Crystal & Symmetry & System & Method & Remark & Result \\
\hline
Ta4SnC2P & - & (11-20) surface slab, around 8 Å in thickness, indices relative to the ordered structure's axes, outermost Sn exchanged for Si & optB88-vdW & - & workfunction 4.5 eV \\
V2Ni13 & P-1 & - & MEAM (force field) & without LO-TO splitting & ω_max(Γ) 403 cm⁻¹ \\
HfRuCoAl & F-43m & (110) face, slab thickness = 8.6 Å & r²SCAN & - & density of states N(E) averaged over approximately EF ± 0.2 eV 0.530 states/eV per atom \\
Ag2RhBr6 & P-31m & 2D slab, 1-layer & r²SCAN+rVV10 & - & density of states N(E) averaged over approximately EF ± 0.2 eV 1.198 states/eV per atom \\
TiSn3NbS10 & P3m1 & neutral S vacancy (site 7 of 10), 45-atom cell & LDA & - & density of states N(E) averaged over approximately EF ± 0.4 eV 0.212 states/eV per atom \\
NiAu2Sn4 & C2/m & (001) face, slab thickness = 11.5 Å & SevenNet-0 (machine-learned potential) & - & surface formation energy 0.5 J/m^2 \\
Rh5Zn & - & (101) film, about 10 Å thick ({331} on the underlying cubic axes), with Pt for the outermost Rh & r²SCAN & - & workfunction 4.9 eV \\
In5GaSe4S2 & P3m1 & neutral interstitial Ga (Ga_i), 36-atom supercell, referenced to the pure elements & PET-OMAD-S+D3(BJ) (machine-learned potential) & - & E_form 1.3 eV \\
potassium iododichloride (KICl2) & P63/mmc & - & GGA-PBEsol & - & me* 0.84 m₀ \\
K2MgC2O6 & R-3m & Na substituting for Mg, 1 in 4 & r²SCAN+D4 & doubtful: the moment doesn't fit the electron count, so bands are partly filled on this k-mesh & calculated largest spacing between adjacent energy levels near the Fermi level 5.111 eV; calculated highest occupied to lowest unoccupied eigenvalue gap 0.000 eV \\
ZnIn2 & Fm-3m & - & HSE & doubtful & density of states N(E) averaged over approximately EF ± 0.4 eV 0.283 states/eV per atom \\
YCuS2 & P212121 & (001) face, slab thickness = 18.5 Å & GGA-PBEsol & - & calculated minimum direct energy gap 1.005 eV \\
Ag2Cu4Al & R3m & (11-20) face, slab thickness = 4.1 Å & optB88-vdW & - & density of states N(E) averaged over approximately EF ± 0.2 eV 0.372 states/eV per atom \\
Na2UO4 & Pbam & (100) surface, 8.5 Å film & r²SCAN+D3(BJ) & - & surface formation energy 0.8 J/m^2 \\
KSn2Se2S2 & P1 & - & PET-MAD-S 1.6 (machine-learned potential) & - & formation energy from the elements -0.8 eV atom⁻¹ \\
Ta2W3C5 & P-6m2 & neutral C vacancy (next to 6 Ta), 40-atom cell, from the pure elements & MACE-MPA-0 (machine-learned potential) & - & E_form 1.6 eV \\
HfSeHBr & - & neutral Se vacancy defect (VSe) in a sheet, 36-atom host supercell & HSE & doubtful & ionisation energy 5.4 eV \\
Ge2Si3C3 & Pm & - & vdW-DF3-opt1 & - & calculated bandgap energy 0.0 eV \\
BaN3Cl & P21/m & - & MACE-MPA-0 (machine-learned potential) & - & formation energy from the elements -1.0 eV atom⁻¹ \\
Hf4C2SiGe & P-6m2 & (11-20) face, slab thickness = 8.1 Å & HSE & - & workfunction 3.4 eV \\
UIrAl & P-62m & (10-10) surface, 17.7 Å film & r²SCAN & - & density of states N(E) averaged over approximately EF ± 0.2 eV 0.836 states/eV per atom; DOS spin polarization near EF 27.12 %; highest spin moment of any atom 2.501 Bohr magnetons \\
InGaSTe & - & 2D slab & GGA-PBEsol & doubtful & ionisation energy 6.0 eV \\
FePt3Ni12 & Fmmm & Au-for-Ni substitution (AuNi) (next to 8 Ni and 4 Pt), sublattice concentration 1/24 & r²SCAN & - & unit-cell parameter a 7.290 Å; lattice parameter b 7.294 Å; lattice constant c 14.32 Å; average distance from the impurity site to the 12 nearest atoms 2.646 Å; ΔV_atom/V_atom 2.003 % \\
CaPtGe & P21/c & (001) surface, 7.0 Å film & GGA-PBEsol & - & density of states N(E) averaged over approximately EF ± 0.2 eV 0.733 states/eV per atom \\
SrCaRhAgN & Pmmm & - & HSE & - & V/N 21 A^3/atom \\
In5P2AsSb2 & Imm2 & - & PET-OMat-S (machine-learned potential) & - & Hill shear modulus 24.75 GPa; E_VRH 62.74 GPa; VRH Poisson's ratio 0.267; calculated Vickers hardness (empirical relation) 3.737 GPa; longitudinal sound velocity vl (polycrystalline) 3.893 km/s; isotropic aggregate VS 2.194 km/s \\
silver antimony ditelluride (AgSbTe2) & C2/m & (010) face, slab thickness = 8.6 Å & HSE & - & ionisation energy 4.5 eV \\
ScAgAl & P-62c & - & r²SCAN & - & formation energy from the elements -0.4 eV atom⁻¹ \\
dicadmium stannate (Cd2SnO4) & C2/m & (110) face, slab thickness = 12.5 Å & r²SCAN & doubtful: the cells may differ in a second way, such as a distortion that only some of them made, so their differences needn't come from the stated change & surface formation energy 0.6 J/m^2 \\
Pt2PdNi6 & P42/mnm & - & GGA-PBEsol & - & isotropic aggregate VS 2.711 km/s; Debye temperature (elastic) 394.7 K \\
VRuRhZn & F-43m & - & MACE-MPA-0 (machine-learned potential) & - & formation energy from the elements -0.3 eV atom⁻¹ \\
TiMnSb & P4/nmm & (100) face, slab thickness = 10.2 Å & BLYP & doubtful & density of states N(E) averaged over approximately EF ± 0.2 eV 0.669 states/eV per atom; DOS spin polarization near EF -17.01 %; highest spin moment of any atom 1.695 Bohr magnetons \\